Calculated properties

Calculations on a surface O atom (bonded to 3 Zn, and to Ga of the adsorbate; 0.1 Å above the adsorbate-free surface's top heavy atom) beside the adsorbed product of the step O-H* + O-GaMe2* → (O)2GaMe* + CH4 (earlier: GaMe3 binds at O-H and loses Me as CH4) on hydroxylated wurtzite ZnO(0001) (5.6 bridging OH/nm²) (coverage 0.92 per nm²) with r2SCAN+rVV10 (remark: the slab has an unscreened polarization field; the product may have lower forms) yield a shortest O–Zn bond length of 2.03 Å, an O-Zn bond length (max) of 2.22 Å and an O–Ga bond length to the adsorbate of 1.87 Å.